Simulation summary

BrHORb$_{2}$ (space group P2$_{1}$/m, monoclinic), Br-on-O antisite / r2SCAN+rVV10 with HSE06 band edges / no. of unpaired e⁻ (charge +1) 0.00 / no. of unpaired e⁻ (charge 0) 1 / no. of unpaired e⁻ (charge -1) 0.00
barium metaantimonate (space group P$\bar{3}$1m, trigonal), F substituting for O / r2SCAN with HSE06 band edges / no. of unpaired e⁻ (charge +1) 0.00 / no. of unpaired e⁻ (charge 0) 1 / no. of unpaired e⁻ (charge -1) 0.00
AlGaSe$_{5}$Sr$_{2}$ (space group Cmc2$_{1}$, orthorhombic), Mg substituting for Al / r2SCAN+rVV10 with HSE06 band edges (remark: further charges may be stable) / no. of unpaired e⁻ (charge 0) 1 / no. of unpaired e⁻ (charge -1) 0.00
α-magnesium pyrovanadate (space group P2$_{1}$/c, monoclinic), native Mg interstitial / r2SCAN with HSE06 band edges (remark: further charges may be stable) / no. of unpaired e⁻ (charge +2) 0.00 / no. of unpaired e⁻ (charge +1) 1 / no. of unpaired e⁻ (charge 0) 2
Zn2GeSiN4 (space group P21), Zn vacancy, site 2a at 0.08 0 0.37 / r2SCAN with HSE06 band edges (remark: further charges may be stable) / no. of unpaired e⁻ (charge -1) 1 / no. of unpaired e⁻ (charge -2) 0.00
Ag$_{2}$AlBSe$_{4}$ (space group I$\bar{4}$, tetragonal), B vacancy / r2SCAN with HSE06 band edges (remark: further charges may be stable) / no. of unpaired e⁻ (charge 0) 1 / no. of unpaired e⁻ (charge -1) 0.00 / no. of unpaired e⁻ (charge -2) 1 / no. of unpaired e⁻ (charge -3) 0.00
zircon-type YAsO4 (space group I41/amd), interstitial O / r2SCAN with HSE06 band edges / no. of unpaired e⁻ (charge +2) 0.00 / no. of unpaired e⁻ (charge +1) 1 / no. of unpaired e⁻ (charge 0) 0.00 / no. of unpaired e⁻ (charge -1) 1 / no. of unpaired e⁻ (charge -2) 0.00
CuLa$_{3}$S$_{7}$Si (space group P6$_{3}$, hexagonal), Si-on-Cu antisite / r2SCAN with HSE06 band edges (remark: further charges may be stable) / no. of unpaired e⁻ (charge +3) 0.00 / no. of unpaired e⁻ (charge +2) 1 / no. of unpaired e⁻ (charge +1) 0.00 / no. of unpaired e⁻ (charge -1) 0.00
kyanite-type Al2GeO5 (space group P-1), interstitial O / r2SCAN with HSE06 band edges / no. of unpaired e⁻ (charge +2) 2 / no. of unpaired e⁻ (charge +1) 1 / no. of unpaired e⁻ (charge 0) 0.00 / no. of unpaired e⁻ (charge -2) 0.00
X2-yttrium oxyorthosilicate, Al substituting for Si / r2SCAN with HSE06 band edges / no. of unpaired e⁻ (charge +2) 1 / no. of unpaired e⁻ (charge +1) 0.00 / no. of unpaired e⁻ (charge 0) 1 / no. of unpaired e⁻ (charge -1) 0.00
Zn(NH3)CO3 (space group Pna21), N vacancy / r2SCAN+rVV10 with HSE06 band edges / no. of unpaired e⁻ (charge +1) 0.00 / no. of unpaired e⁻ (charge 0) 1
Mg2GeO4 (space group Pnma), Mg vacancy, site 4a at 0 0 0 / r2SCAN with HSE06 band edges / no. of unpaired e⁻ (charge -1) 1 / no. of unpaired e⁻ (charge -2) 0.00